First-principles data

Formula	Space group	Method	Result	expt.
moskvinite KNa$_{2}$YSi$_{6}$O$_{15}$	-	r2SCAN shifted to the HSE06 gap	long-wavelength refractive index 1.55; high-frequency relative permittivity 2.39; optical constant n at 589 nm 1.56; Δn (long-wavelength limit) 0.007; birefringence at a wavelength of 589 nm 0.007; Abbe number V$_{d}$ 75	-
rhombohedral CsRbPdH$_{2}$	R3m, No. 160	r2SCAN+rVV10 shifted to the HSE06 gap	long-wavelength refractive index 1.91; high-frequency relative permittivity 3.63; optical constant n at 589 nm 2.08; Δn (long-wavelength limit) 0.169; birefringence at a wavelength of 589 nm 0.315; Abbe number V$_{d}$ 4.7	-
triclinic CuReF$_{6}$	P$\bar{1}$, No. 2	r2SCAN shifted to the HSE06 gap	long-wavelength refractive index 2.07; high-frequency relative permittivity 4.30; optical constant n at 589 nm 3.07; Δn (long-wavelength limit) 0.720; birefringence at a wavelength of 589 nm 2.257; threshold energy for direct absorption of 1 per micrometer 2.21 eV	-
tetragonal CuIn$_{5}$Se$_{4}$S$_{4}$	P$\bar{4}$2m, No. 111	r2SCAN+rVV10 shifted to the HSE06 gap	long-wavelength refractive index 2.61; high-frequency relative permittivity 6.82; optical constant n at 589 nm 2.78; Δn (long-wavelength limit) 0.081; birefringence at a wavelength of 589 nm 0.101; threshold energy for direct absorption of 1 per micrometer 1.40 eV	-
vanadocene (C$_{10}$H$_{10}$V)	-	r2SCAN+rVV10 shifted to the HSE06 gap	long-wavelength refractive index 1.77; high-frequency relative permittivity 3.15; optical constant n at 589 nm 1.81; Δn (long-wavelength limit) 0.009; birefringence at a wavelength of 589 nm 0.013; Abbe number V$_{d}$ 32	-
Bi2S3	R-3c	r2SCAN+rVV10 shifted to the HSE06 gap	long-wavelength refractive index 3.41; high-frequency relative permittivity 11.6; optical constant n at 589 nm 4.32; Δn (long-wavelength limit) 0.073; birefringence at a wavelength of 589 nm 0.297; threshold energy for direct absorption of 1 per micrometer 1.83 eV	Bi2S3 (orthorhombic, Pnma): electronic permittivity 10.9
orthorhombic Ca$_{2}$In$_{2}$O$_{5}$	Ima2, No. 46	r2SCAN shifted to the HSE06 gap	long-wavelength refractive index 1.92; high-frequency relative permittivity 3.69; optical constant n at 589 nm 1.97; Δn (long-wavelength limit) 0.009; birefringence at a wavelength of 589 nm 0.017; threshold energy for direct absorption of 1 per micrometer 3.45 eV	-
Cs5AgSb2	R-3m	r2SCAN+rVV10 shifted to the HSE06 gap	long-wavelength refractive index 2.58; high-frequency relative permittivity 6.65; optical constant n at 589 nm 3.41; Δn (long-wavelength limit) 0.293; birefringence at a wavelength of 589 nm 0.677; threshold energy for direct absorption of 1 per micrometer 1.92 eV	-
monoclinic KCuMgSe$_{2}$	P2/c, No. 13	r2SCAN+rVV10 shifted to the HSE06 gap	long-wavelength refractive index 2.15; high-frequency relative permittivity 4.63; optical constant n at 589 nm 2.25; Δn (long-wavelength limit) 0.023; birefringence at a wavelength of 589 nm 0.019; Abbe number V$_{d}$ 15	-
tetragonal Rb$_{2}$MgCl$_{4}$	I4/mmm, No. 139	r2SCAN+rVV10 shifted to the HSE06 gap	long-wavelength refractive index 1.62; high-frequency relative permittivity 2.63; optical constant n at 589 nm 1.64; Δn (long-wavelength limit) 0.002; birefringence at a wavelength of 589 nm 0.002; Abbe number V$_{d}$ 52	-
bloedite-type Na$_{2}$Fe(SO$_{4}$)$_{2}$·4H$_{2}$O	-	r2SCAN+U shifted to the HSE06 gap	long-wavelength refractive index 1.55; high-frequency relative permittivity 2.39; optical constant n at 589 nm 1.56; Δn (long-wavelength limit) 0.013; birefringence at a wavelength of 589 nm 0.014; Abbe number V$_{d}$ 72	refractive index 1.513 (at 589 nm, middle principal value)
monoclinic LiPbYS$_{3}$	C2/m, No. 12	r2SCAN shifted to the HSE06 gap	long-wavelength refractive index 2.66; high-frequency relative permittivity 7.05; optical constant n at 589 nm 2.88; Δn (long-wavelength limit) 0.151; birefringence at a wavelength of 589 nm 0.215; threshold energy for direct absorption of 1 per micrometer 2.79 eV	-
Rb3Sc2NpTe6	C2/m	r2SCAN+rVV10 shifted to the HSE06 gap	long-wavelength refractive index 2.57; high-frequency relative permittivity 6.58; optical constant n at 589 nm 3.14; Δn (long-wavelength limit) 0.280; birefringence at a wavelength of 589 nm 0.829; threshold energy for direct absorption of 1 per micrometer 1.89 eV	-
monoclinic C$_{4}$H$_{13}$Na$_{5}$O$_{16}$P$_{2}$	C2/c, No. 15	r2SCAN+rVV10 shifted to the HSE06 gap	long-wavelength refractive index 1.51; high-frequency relative permittivity 2.29; optical constant n at 589 nm 1.52; Δn (long-wavelength limit) 0.077; birefringence at a wavelength of 589 nm 0.081; Abbe number V$_{d}$ 73	-
monoclinic Pb$_{2}$(CN$_{2}$)Br$_{2}$	C2/m, No. 12	r2SCAN shifted to the HSE06 gap + SOC	long-wavelength refractive index 2.39; high-frequency relative permittivity 5.72; optical constant n at 589 nm 2.57; Δn (long-wavelength limit) 0.521; birefringence at a wavelength of 589 nm 0.645; Abbe number V$_{d}$ 9.2	-
monoclinic Na$_{6}$HF$_{5}$	C2/m, No. 12	r2SCAN shifted to the HSE06 gap	long-wavelength refractive index 1.38; high-frequency relative permittivity 1.90; optical constant n at 589 nm 1.39; Δn (long-wavelength limit) 0.000; birefringence at a wavelength of 589 nm 0.000; Abbe number V$_{d}$ 55	-